Computed values

ordered Ge0.5Si0.5C in R3m; DFT (PBEsol) (remark: without LO-TO splitting); ω_max(Γ): 927 cm-1
Ca4MgTe5 in R-3m; rev-vdW-DF2; calculated direct band gap: 2.373 eV
Ba3SrNb2O9 in P-3m1, +1% uniaxial deformation along [11-20]; DFT (PBEsol); lowest q = 0 optical phonon frequency ν_opt (minus sign if imaginary): -108.2 cm-1; mean electronic dielectric constant ε∞: 4.586; directionally averaged long-wavelength refractive index: 2.141
MgMn3Se3Te in P3m1; r2SCAN meta-GGA (remark: not the ground state); crystallographic density Dx: 4.178 g/cm3; mean nearest-neighbour distance: 2.585 Å; unit-cell edge length a: 4.278 Å; lattice constant c: 13.88 Å; avg. NN distance at the Mn site (4 neighbors): 2.626 Å
SrPtO3 in Imma, -2% isotropic strain within the (100) plane; HISS; calculated energy gap: 2.10 eV
TiRuTe in F-43m; r2SCAN meta-GGA; total (electronic + ionic) dielectric constant: 29.3
GeV2C2Sn in P3m1; DFT (PBEsol); single-crystal elastic constant C11: 153.3 GPa; single-crystal elastic constant C12: 101.5 GPa; single-crystal elastic constant C13: 102.0 GPa; single-crystal elastic constant C33: 214.5 GPa; single-crystal elastic constant C44: -12.65 GPa
Ba2AlNbO6 in Fm-3m, +2.4% uniaxial strain along [111], other dimensions held; r2SCAN meta-GGA (remark: without LO-TO splitting); ω_max(Γ): 736 cm-1
CuYSn in P63mc; HSE06 hybrid DFT; lowest q = 0 optical phonon frequency ν_opt (minus sign if imaginary): 100.5 cm-1
ordered Si0.375Ge0.625 in R3m; HSE06 hybrid DFT; calculated energy gap: 0.93 eV
Sr3CaSO3 in Amm2; AM05; mean atomic volume: 18.6 Å³ per atom
Zr4PdPt in P4/mmm; r2SCAN meta-GGA; lowest q = 0 optical phonon frequency ν_opt (minus sign if imaginary): 76.56 cm-1
CdPbF6 in R-3; DFT (PBEsol); lowest q = 0 optical phonon frequency ν_opt (minus sign if imaginary): 92.36 cm-1; mean electronic dielectric constant ε∞: 2.713; directionally averaged long-wavelength refractive index: 1.647; double refraction (ne − no): 0.033
ordered Ta0.25Nb0.75P in Cm; optB88-vdW (remark: doubtful: it includes the strain energy of another functional's geometry); formation enthalpy: -0.98 eV/atom
LuH2Se2Cl in P21/m; HSE06 hybrid DFT (remark: without LO-TO splitting); ω_max(Γ): 2427 cm-1
In3Se2 in C2/m; r2SCAN meta-GGA; unit-cell edge length a: 7.089 Å; unit cell dimension b: 4.111 Å; lattice constant c: 9.565 Å; crystallographic density Dx: 6.173 g/cm3; mean nearest-neighbour distance: 2.880 Å; mean Se–neighbor distance (6 nearest neighbors): 2.972 Å
Rb2CdF6 in Fm-3m; vdW-DF-cx; formation enthalpy: -2.08 eV/atom
WTi3C4 in Amm2; DFT (PBEsol); lowest q = 0 optical phonon frequency ν_opt (minus sign if imaginary): 119.3 cm-1
SnS in P3m1; r2SCAN+rVV10 (remark: doubtful: two programs disagree under rev-vdW-DF2); lattice constant c: 4.535 Å
Y2ZrP3 in I4/mmm; rev-vdW-DF2; lowest q = 0 optical phonon frequency ν_opt (minus sign if imaginary): 103.7 cm-1
ordered Ta0.5Nb0.5W in C2/m; r2SCAN meta-GGA; electron-phonon mass enhancement parameter λ: 0.449; mean free path le of conduction electrons at room temperature: 10.36 nm
CrFe5Pd4 in Cmmm; r2SCAN meta-GGA (remark: doubtful: the cell and its end members may not have kept one structure); ΔE_mix vs. I4/mmm Cr3Pd2 and I4/mmm Fe3Pd2: 30.23 meV per atom
Ti2Rh in I4/mmm, -3% uniaxial deformation along [001]; WC+SOC; N(E) within ~0.2 eV of EF: 0.540 states/eV per atom; average Fermi velocity: 3.721 10⁵ m/s
Ba2GaO4 in I4/mmm; SevenNet-0 (machine-learned potential); bulk modulus: 91 GPa
Sn6SiC in P3m1; r2SCAN meta-GGA; mean atomic volume: 28.3 Å³ per atom
Cu4ZnAl in C2/m, +0.75% biaxial strain in the (100) plane; DFT-LDA; N(E) within ~0.2 eV of EF: 0.269 states/eV per atom
Al2SiS in I-42d; DFT (PBEsol); single-crystal elastic constant C33: 103.1 GPa; single-crystal elastic constant C44: 42.68 GPa; Poisson's ratio (Hill): 0.293; vL (polycrystal): 7.168 km s⁻¹; polycrystalline transverse sound velocity: 3.880 km s⁻¹; Debye temperature ΘD from the average sound velocity: 463.5 K
BaPbWO6 in P312; r2SCAN meta-GGA; mean atomic volume: 16.5 Å³ per atom
Nb3Mn2Ag in P4/mmm; DFT (PBEsol); N(E) within ~0.4 eV of EF: 0.765 states/eV per atom; highest Γ-point phonon frequency of the simulation cell: 297.7 cm-1
A15 Nb3Rh, +0.75% isotropic strain within the (001) plane; r2SCAN meta-GGA; crystallographic density Dx: 9.194 g/cm3; mean nearest-neighbour distance: 2.655 Å; shortest Nb–X distance (X in the first shell): 2.562 Å; distance from Nb to its farthest first-shell neighbor: 3.170 Å; εzz (z normal to the (001) plane): -0.444 %
MgS in R3m; GW (G0W0@r2SCAN); calculated energy gap: 5.45 eV
Mn2CoNi9 in P-3m1; MACE-MPA-0 (machine-learned potential); formation enthalpy: -0.08 eV/atom